Simulation summary

According to r2SCAN+rVV10, cubic PtCaLiSb [F4̄3m, no. 216] has a compression modulus of 79 GPa.